Simulation summary

With MACE-MPA-0 (machine-learned potential), we obtain for Cu2HgSiSeTe3 in Cm (remark: without LO-TO splitting) an ω_max(Γ) of 330 cm-1.
With MACE-MPA-0 (machine-learned potential), we obtain for Pb4Zn4S7Se in P3m1 (remark: without LO-TO splitting) an ω_max(Γ) of 300 cm-1.
Calculations on In2PbFeCl6 in R-3 with MACE-MPA-0 (machine-learned potential) (remark: without LO-TO splitting) yield an ω_max(Γ) of 242 cm-1.
With PBEsol, we obtain for AlH3 in R-3c (remark: without LO-TO splitting) an ω_max(Γ) of 1937 cm-1.
With PET-OMat-S (machine-learned potential), we obtain for AuCuNiSn in Ama2 (remark: without LO-TO splitting) an ω_max(Γ) of 198 cm-1.
Calculations on SrNi2Ga2 in P4/nmm with MACE-MPA-0 (machine-learned potential) (remark: without LO-TO splitting) yield an ω_max(Γ) of 199 cm-1.
With rVV10, we obtain for HfPtSSe3 in Pm (remark: without LO-TO splitting) an ω_max(Γ) of 353 cm-1.
With MACE-MPA-0 (machine-learned potential), we obtain for TaTi7N4 in P3m1 (remark: without LO-TO splitting) an ω_max(Γ) of 496 cm-1.
With MACE-MPA-0 (machine-learned potential), we obtain for LuMoO4 in I41/amd (remark: without LO-TO splitting) an ω_max(Γ) of 831 cm-1.
With SevenNet-0 (machine-learned potential), we obtain for RbNa2Au3BiP in R3m (remark: doubtful: it relaxed to a cell whose proportions differ from the given one's by over 8%; without LO-TO splitting) an ω_max(Γ) of 325 cm-1.
Calculations on UIr3B2 in P6/mmm (+1.5% [0001] uniaxial strain, lateral dimensions fixed) with r2SCAN (remark: doubtful; without LO-TO splitting) yield an ω_max(Γ) of 596 cm-1.
With EAM (force field), we obtain for CoNiAl6 in P-6m2 (remark: without LO-TO splitting) an ω_max(Γ) of 272 cm-1.
Calculations on Nb3Ru2Mo3 in Immm with PBEsol (remark: without LO-TO splitting) yield an ω_max(Γ) of 262 cm-1.
With PBEsol, we obtain for Zn7S5Se2 in C2/m (remark: without LO-TO splitting) an ω_max(Γ) of 273 cm-1.
Calculations on C12H14Ru in P212121 (at 3 GPa) with r²SCAN+D3(BJ) (remark: without LO-TO splitting) yield an ω_max(Γ) of 3234 cm-1.
Calculations on KBa2O6Br in Fm-3m with PBEsol (remark: without LO-TO splitting) yield an ω_max(Γ) of 682 cm-1.